a regular Si-Si bond with added H near the interface of SiO2 on Si0.75Ge0.25(001) strained to Si, 1.5 Å into the Si0.75Ge0.25 from interface 1 by TASK (remark: one site in one model; one charge is only metastable; the passivant doesn't stay bonded at the defect; the defect moves or rebonds away from this site; the same calculation in HSE06 missed its lab check) => +1/0 CTL relative to the Si0.75Ge0.25 VBM -0.25 eV